First-principles data

PBEsol (partly with r2SCAN force constants) + T-matrix and Boltzmann transport run on cubic BN, chlorine interstitial, q = +1, defect density 1×10²⁰ cm⁻³, without phonon-carrier scattering (remark: the same calculation in r2SCAN missed its lab check on dopants that give free carriers; the defect's scattering is probably a little low; may not be converged in the phonon mesh; from a small supercell, whose images affect the defect strongly; rough, as an atom is too loosely held to be harmonic; rough, as its distortion may be an artifact of one k-point) finished: reduction of the lattice thermal conductivity at 300 K = 71 %
r2SCAN + T-matrix and Boltzmann transport run on 4H-SiC, gadolinium dopant on a carbon site, 4H, C(k) site, charge state +2, 1 unpaired electron, off-center Gd, free-carrier scattering neglected, defect concentration 1×10²⁰ cm⁻³, directionally averaged (remark: this method missed its lab check on dopants that give free carriers; the defect's scattering is probably a little low; leaves out scattering by the defect's spin or reorientation; may not be converged in the phonon mesh) finished: reduction of the lattice thermal conductivity at 300 K = 80 %, added thermal resistivity at 300 K = 9.2 m K/kW
HSE06 (partly with r2SCAN force constants) + T-matrix and Boltzmann transport run on wurtzite ZnO, magnesium interstitial, q = +2, defect density 1×10²⁰ cm⁻³, without phonon-carrier scattering, orientational average (remark: the same calculation in r2SCAN missed its lab check on dopants that give free carriers; the defect's scattering is probably a little low; rough, as an atom is too loosely held to be harmonic) finished: reduction of the lattice thermal conductivity at 300 K = 46 %, added thermal resistivity at 300 K = 15 m K/kW
r2SCAN + T-matrix and Boltzmann transport run on alpha-Al2O3 in R-3c, interstitial Mn, charge +3, 2 unpaired electrons, no free-carrier scattering, 1e20 defects/cm³, averaged over directions (remark: this method missed its lab check on dopants that give free carriers; the defect's scattering is probably a little low; leaves out scattering by the defect's spin or reorientation) finished: reduction of the lattice thermal conductivity at 300 K = 28 %, added thermal resistivity at 300 K = 9.7 m K/kW